Calculations on argon at an interstitial site (Ar(i)) in cubic MgZn3Se4 (P-43m) (an ordered alloy) with HSE06 yield an Ar–Mg nearest-neighbour bond length for charge 0 of 2.47 angstrom.